Computed values

At the DFT-HSE06 level, rhombohedral RuAuF6 in R-3m (remark: doubtful: it includes the strain energy of another functional's geometry) shows a formation energy per atom of -1.45 eV atom⁻¹. At the DFT-HSE06 level, orthorhombic NbMoCu3Al3 in Pmm2 shows an electronic density of states near the Fermi level (within about 0.2 eV) of 0.334 states/eV per atom. According to r2SCAN+SOC, ScAuGa in P-62m has an electronic density of states near the Fermi level (within about 0.2 eV) of 0.243 states/eV per atom. According to WC, tetragonal PbSnCdSe3 in I4mm has a formation energy per atom of -0.52 eV atom⁻¹. At the HSE12s level, cubic SiS2 (silicon disulfide) in Pa-3 (remark: doubtful: it includes the strain energy of another functional's geometry) shows a relative energy vs. the P6322 polymorph of 314.1 meV per atom. According to SevenNet-l3i5 (machine-learned potential), AgCo4Ni3 in C2/m has an average volume per atom of 11.8 Å^3/atom. At the Stillinger-Weber (force field) level, monoclinic Cd8SeS3Te4 in C2 shows a B0 of 49 GPa. According to DFT-r2SCAN, tetragonal LaPdMnGe2 in I-4m2 (spins parallel) has an average volume per atom of 19.5 Å^3/atom. At the DFT (LDA) level, monoclinic HfZr3S8 in C2/m shows a theoretical VBM–CBM gap of 0.75 eV. At the PBE+U level, Rb4NiCo2O6 in P-1 shows a formation energy per atom of -1.45 eV atom⁻¹. According to DFT-r2SCAN, tetragonal Ti6ZnSn in P4/mmm (-2% uniaxial strain along [001]) has an electronic density of states near the Fermi level (within about 0.4 eV) of 1.223 states/eV per atom, a strain energy of 1.967 meV per atom and a σ_uniaxial (tensile > 0) of -1.405 GPa. At the DFT-PBEsol level, orthorhombic Cr3Rh13 in Amm2 shows an electronic density of states near the Fermi level (within about 0.4 eV) of 1.172 states/eV per atom, a near-EF spin polarization of 8.99 % and a highest spin magnetic moment among all atomic sites of 1.233 μ_B.